Simulation summary

Within r²SCAN ΔSCF on r²SCAN+rVV10 geometries, a surface O atom (bonded to 4 Zn; 1.7 Å below the adsorbate-free surface's top heavy atom) beside reacted B2H6 (rearranged) on fluorinated wurtzite ZnO(10-10) with 11.9 F per nm² (coverage 0.75 per nm²) (remark: its lab check passed, but had no case like this; the surface is metastable, as it has a lower form; other products may be lower) is found to have an EB(O 1s) (adsorbate-free surface E_vac = 0, calibrated to one experimental line) of 537.09 eV, a ΔBE(O 1s) vs. the substrate peak of -0.08 eV, an O 1s CLS in the initial-state approximation, relative to the substrate peak of -0.38 eV and a core-hole screening contribution to the O 1s BE shift relative to the substrate signal of 0.30 eV.

Within r²SCAN ΔSCF on r²SCAN+rVV10 geometries, a C atom (in CH2; bonded to 2 H, and to 3 Ta of the surface) of reacted SiMe3(NMe2) (split into C4H12NSi (on Ta), CH2 (on Ta) and H (on Ta)) on bare θ-TaN(0001), ending in Ta (coverage 1.12 per nm²) (remark: its lab check passed, but had no case like this; the surface is metastable, as it has a lower form; other products may be lower) is found to have a C 1s BE (vs. EF, one-point calibration to experiment) of 283.25 eV.

Within RPBE//r²SCAN+rVV10, the ligand transfer F* + SiCl(CH3)3 → Cl* + SiF(CH3)3, which hands Cl to a top Hf atom (originally bonded to 5 F and 1 O) on am-HfO2 with 6.7 F per nm² of surface (1.19 nm² cell) (remark: not checked against measurements; one patch of a glass that a learned potential made; the surface is metastable, as it has a lower form) is found to have a lowest bound-state energy found, referenced to the separated reactants of -0.12 eV and an energy change from the most tightly bound state found to the separated products of 0.07 eV.

A Cl atom (in AlCl; bonded to Al; accepting an H bond from O) of the adsorbed product of the step O-H* + O-AlCl2* → (O)2AlCl* + HCl (earlier: AlCl3 monomer binds at O-H and loses Cl as HCl) on amorphous InGaZnO4 with 6.9 OH groups/nm² (coverage 0.86 per nm²) was studied in PBEsol ΔSCF on r²SCAN+rVV10 geometries (remark: not checked against measurements; one small patch, and a learned potential made the glass; the surface is metastable, as it has a lower form; the product may have lower forms), where its ΔBE(Cl 2p3/2) vs. Cl bonded to Al in AlCl3(g) equals -3.00 eV.

Within r²SCAN, an O atom (bonded to 2 In and 1 Zn; 3.10 Å from the defect) at interstitial H (charge -1; as a hydroxyl; nearest metals Zn at 2.4 Å, In at 2.8 Å, In at 2.9 Å, In at 3.0 Å and In at 3.1 Å) in amorphous indium-zinc oxide (2:1 In:Zn) (remark: not checked against measurements; a learned potential made the glass; metals trap two of the electrons, and in HSE06 such forms are almost never as stable as charge +1; without the cell's charged background, about 0.2 eV higher per unit of positive charge; with the core hole its sign may differ) is found to have a ΔEB(O 1s, initial state) with respect to the pristine-film O average of 0.13 eV and an initial-state oxygen 1s core-electron binding energy minus that of the same atom without the defect of 0.27 eV.

aq. HO2⁻ oxidation of Ge(SiH3)(OH)2-SiH3 (Ge-Si bond, cluster model for SiGe) (1 further explicit water, etchant at 1 mol/L, a second alternative to the lowest path found, multistep oxidation) was studied in PBE0-D3(BJ)/SMD//B3LYP-D4 (remark: this method missed its lab check; rough, as a constrained structure stands in for a saddle; with so few waters the barrier may be far off; ωB97M-V's barriers for Ge and SiGe are far above those from measured etch rates), where its overall free-energy barrier ΔG‡ (25 °C, largest climb from the reactants or any earlier minimum) equals 31.2 kJ/mol.

F on O's site next to Si on Y's site in cubic Y2O3 (Ia-3) (charge 0, on the Y site with 6 O at 2.25 to 2.33 Å, atom: O with 1 Si at 1.71 Å and 3 Y at 2.42 to 2.52 Å, 1.7 Å from the defect) was studied in HSE06 ΔSCF on r²SCAN geometries (remark: such values missed their lab check), where its O 1s core-level binding energy shift from the defect-free crystal equals 0.86 eV.

nitrogen interstitial close to the amorphous HfO2/amorphous InGaZn4O7 interface (0.6 Å into the amorphous HfO2 from interface 2, bonded to 3 O at charge +5, bonded to 1 Hf + 1 In + 1 O + 1 Zn at charge -1) was studied in r²SCAN (remark: one site in one model; one charge is only metastable; includes a wider rearrangement of the stack; its depth differs with its charge; the same calculation in HSE06 missed its lab check), where its +2/+1 CTL referenced to the VBM of amorphous InGaZn4O7 equals 1.44 eV.

The Pt interstitial in cubic ordered Mg0.25Zn0.75Se (P-43m, no. 215) (an ordered alloy) was studied in DD-RSH-CAM, where its nearest-neighbour distance dNN of Pt (neighbour: Se), charge +2 equals 2.56 Å, its nearest-neighbour distance dNN of Pt (neighbour: Se), charge +1 equals 2.34 Å and its nearest-neighbour distance dNN of Pt (neighbour: Zn), charge 0 equals 2.36 Å.

SiH3Cl adsorbed on the Si-terminated NbSi2(10-12) surface precovered with 13.7 Si atoms/nm² (1.53 nm² cell) was studied in rev-vdW-DF2 (remark: the layer has a lower arrangement that the search missed), where its Si–H bond length in the adsorbate equals 1.49 Å and its Si–Cl bond length in the adsorbate equals 2.08 Å.

Within r²SCAN-D4//ωB97X-D3(BJ), the gas-phase dissociative ionization e⁻ + SbMe2Ph → SbMe2⁺ + Ph + 2 e⁻ (remark: not checked against measurements) is found to have a 0 K thermochemical threshold energy of 10.31 eV.

Within a collision-limit estimate on ωB97M-V//PBE0-D3(BJ), the gas-phase reaction Ru(C5Me5)2 → Ru(C5Me5) + C5Me5 (remark: not checked against measurements) is found to have a log10 of an upper bound on the high-pressure rate constant in s⁻¹ at 200 °C of -43.6, a log10 of an upper bound on the high-pressure rate constant in s⁻¹ at 300 °C of -32.2 and a log10 of an upper bound on the high-pressure rate constant in s⁻¹ at 400 °C of -24.2.

An ordered monolayer of the sulfonic acid C12H26O3S (R-SO3H → RSO3* + ½ H2, R = dodecyl) on clean (110) facet of RuAl (3.19 molecules per nm², 2 per cell) was studied in r²SCAN+rVV10 on rev-vdW-DF2 geometries (remark: this kind of calculation missed its lab check; r2SCAN+rVV10's magnetism here may be an artefact; such changes were mostly too negative), where its ΔWF upon coating equals -0.85 eV.

[Mn(C2H4NO2)(H2O)4]⁺(aq) + C2H4NO2⁻(aq) ⇌ [Mn(C2H4NO2)2(H2O)2](aq) + 2 H2O (ligand, in any protonation state: glycinate) was studied in PBE0-D3(BJ)/SMD//B3LYP-D4 with no outer waters (remark: the same calculation in ωB97M-V/SMD missed its lab check; the method's mean absolute error on like measurements is 10.0 log units), where its log10 K_assoc at T = 25 °C equals 9.2.

Within r²SCAN+rVV10//rev-vdW-DF2, SiH4* + F* -> SiH3* + HF* on Si/Ti-terminated Ti5Si3 (0001) (remark: the same calculation in rev-vdW-DF2 missed its lab check; run without spin, with rev-vdW-DF2's change with spin added; the program warned about an electronic state; a lower path, on which other bonds change too, may exist; a much lower path may exist) is found to have a reaction barrier referenced to the separately adsorbed reactants of 3.25 eV.

Within RPBE//r²SCAN+rVV10, the reaction Zn(acnac)2* → Zn vacancy + Zn(acnac)2(g) (acnac = 4-iminopent-2-en-2-olate) at a top Zn atom (originally bonded to 5 F) on (110)-oriented ZnF2 surface (1.65 nm² cell) (remark: not checked against measurements; a state may be metastable) is found to have a ΔE_des of the etch product of -0.81 eV.

Within optB88-vdW//rev-vdW-DF2, the elementary step SiBrN(CH3)2* → SiN(CH3)2* + Br* on the Si-terminated ZrSi2(021) surface, axes c < a < b (remark: the same calculation in rev-vdW-DF2 missed its lab check; the barrier may be too low, as DFT didn't follow the whole path) is found to have an Ea from the adsorbed reactant of 0.15 eV.

Within r²SCAN+rVV10, the removal of one surface atom as SiH3(g) on 4H-SiC(0001):H (one H per top Si atom) following adsorption of 12.2 H per square nanometre (0.98 nm² cell) (remark: not checked against measurements; a rebuilt layer, which a real surface needn't reach; an upper bound; on the hexagonally stacked one of this polytype's two terraces) is found to have an energy cost of removal at the easiest site found, with any ligands abstracted from the surface of 3.14 eV.

Within PBE0-D3(BJ)/SMD//B3LYP-D4, the oxidation of SiF3-CH2SiH3 at its Si-C bond by HO2⁻ ion in water (cluster model of SiC or SiCO) (3 further explicit waters, etchant at 1 mol/L, multistep oxidation) (remark: this method missed its lab check) is found to have a G_rel of the reactant complex (RC) at 25 °C, with the infinitely separated reactants set to zero of 30.3 kJ/mol, a ΔG for forming the first intermediate, an adduct, from the separate reactants at 25 °C of -28.7 kJ/mol, a ΔG(separated reactants → transition state 2) for forming the Si–O bond at 25 °C of 1.9 kJ/mol, a Gibbs energy ΔG of the 2nd intermediate (addition complex) relative to the infinitely separated reactants at 25 °C of 2.1 kJ/mol, a Gibbs energy of the third transition state relative to the separated reactants (C-O forms, Si-C breaks, O-O breaks and H transfer, 25 °C) of 78.2 kJ/mol and a product-complex free energy at 25 °C, referenced to the free reactants of -352.3 kJ/mol.

Within PBE0-D3(BJ)/SMD//B3LYP-D4, the aqueous oxidation of the Ga-P bond of Ga(OH)2(H2O)-PH2 (a cluster model of GaP) by Br2 (3 further explicit waters, etchant at 1 mol/L, multistep oxidation) (remark: this method missed its lab check; includes the metal's uptake of water; the metal may hold too few waters) is found to have a Gibbs energy of the intermediate relative to the separated reactants (with the bond whole and no new group other than water on the metal after the oxidant has split, 25 °C) of -158.8 kJ/mol.

cubic cadmium telluride (CdTe) (F-43m, no. 216) (in shear on (110) along [1-10], other stresses relaxed) was studied in r²SCAN, where its true shear stress at a shear strain of 21% equals 1.47 GPa, its true shear stress at a shear strain of 24.5% equals 1.63 GPa, its true shear stress at a shear strain of 28% equals 1.78 GPa, its true shear stress at a shear strain of 31.5% equals 1.91 GPa, its true shear stress at a shear strain of 35% equals 2.06 GPa and its true shear stress at a shear strain of 38.5% equals 2.24 GPa.

Within r²SCAN+rVV10, Zr(NMe2)4 adsorbed on bare In0.5Ga0.5As(110) (coverage 0.51 per nm², intact) (remark: the alloy is an ordered stand-in) is found to have an E_def(surface) of 0.63 eV, an E_def(adsorbate) of 1.26 eV, an interaction energy of the deformed adsorbate and surface of -4.07 eV and a ΔEc,nl on adsorption (nonlocal dispersion term) of -0.82 eV.

The band of the O-H stretch of weakly hydrogen-bonded OH bonded to Si (the higher in wavenumber of 2 such; one mode per cell) at the reacting site after the step O-SiMe3* + BCl3 → O-BCl2* + SiMe3Cl (earlier: SiMe3(NMe2) binds at O-H and loses NMe2 as HNMe2) on α-cristobalite SiO2(101) with 4.9 single silanols per nm² (1.6 nm² cell) was studied in GGA-PBEsol (remark: not checked against measurements; the product may have lower forms), where its IR intensity per cell with the field normal to the surface equals 73 km/mol.

Within r²SCAN ΔSCF on r²SCAN+rVV10 geometries, a surface In atom (bonded to 5 O, and to N of the adsorbate; 1.6 Å below the adsorbate-free surface's top heavy atom) beside reacted Hf(NMe2)4 (turned into C8H25HfN4 (with H from the slab, on In and O)) on In2O3(111) (bixbyite, hydroxylated, bridging OH: 3.4 nm⁻²) (coverage 0.56 per nm²) (remark: its lab check passed, but had no case like this; its calibration, in a metal, may not carry over; other products may be lower) is found to have an EB(In 3d5/2) (adsorbate-free surface E_vac = 0, calibrated to one experimental line) of 448.45 eV.